[r²SCAN] ZrBe3 (space group R-3m): V/N = 11.9 Å^3/atom
[r²SCAN] Ba6Cu2Nb5O21 (space group P2/m): V/N = 13.8 Å^3/atom
[PBEsol] Ni4SbAs3 (space group Cmcm): V/N = 14.6 Å^3/atom
[r²SCAN] RbTiCdAs2 (space group P-4m2): V/N = 32.2 Å^3/atom